When F trapped at a vacancy of C in WC [P-6m2] (F next to 6 W and 8 C) is calculated with DFT-r2SCAN (remark: not checked against measurements), the binding energy of interstitial fluorine to the vacancy excluding ZPE (positive for attraction) is 4.49 eV and the Eb of interstitial F to the vacancy (with ZPE, Eb > 0 for attraction) is 4.55 eV.

We ran DFT-r2SCAN on an O atom (bonded to 3 Ga; 3.63 Å from the defect) at an O vacancy with one H 2.5 Å away (charge -1; as H on metal; the missing O was bonded to 3 Ga; the metals nearest to the vacant site are Ga at 1.1 Å, Ga at 1.6 Å, Ga at 2.5 Å, Ga at 3.1 Å and Ga at 3.4 Å) in amorphous Ga2O3 (remark: such values missed their lab check; a learned potential made the glass; metals trap two of the electrons) and found that its ¹⁷O C_Q is 4.25 MHz and its asymmetry parameter η of the electric field gradient tensor is 0.52.

We ran r2SCAN with HSE06 band edges on Ca on Ga's site in ZnInGaO4 [R3m] (in the growth that favours it most, with chemical potentials relative to the elements of -5.47 eV for Ca and -3.76 eV for Ga) (remark: not converged with the cell's size; not checked against measurements) and found that its formation energy E_f of the defect with charge +1 for a Fermi level at the top of the valence band is 2.46 eV.

When Ag on Si's site in RhSi [Pnma] is calculated with PBEsol on r2SCAN geometries (remark: not checked against measurements), the solution energy of Ag relative to bulk Ag and bulk Si is 3.48 eV.

When the barium–lithium complex (Ba_Hf–Li_i) in monoclinic HfO2 (charge 0, spin 1/2, about C1 symmetry, nucleus: Hf with 7 O at 2.00 to 2.35 Å, 2.13 Å from the atom with the most spin) is calculated with DD-PBE0 on HSE06 geometries (remark: this charge is never the stable one), the net unpaired spin inside the atomic Voronoi polyhedron is -0.003 electrons.

When the band of the Si-O stretch of OH bonded to Si (mixed with the bend of OH bonded to Si; motion of the slab's own bonds; 8 modes per cell) at the reacting site before the step O-H* + HfCl4 → O-HfCl3* + HCl on α-cristobalite SiO2(101) surface with 4.9 single silanol groups per nm² (A_cell = 1.6 nm²) is calculated with DFT-PBEsol (remark: such values missed their lab check in r2SCAN+rVV10), the mean harmonic wavenumber weighted by IR intensity is 910 cm^-1.

We ran RPBE on a single B adatom on uncoated NiAl(110) (remark: not checked against measurements) and found that its adatom adsorption energy, E_ads = E(slab+atom) − E(slab) − E(atom) is -4.954 eV.

When the band of the rock of CH3 bonded to N (the highest in wavenumber of 3 such; one mode per cell) at the reacting site after the step SiMe3(NMe2) → SiMe3* + NMe2* on bare W(110) (1.1 nm² cell) is calculated with rev-vdW-DF2 (remark: not checked against measurements; the product may have lower forms), the IIR per cell (E ⊥ surface) is 3.6 km/mol.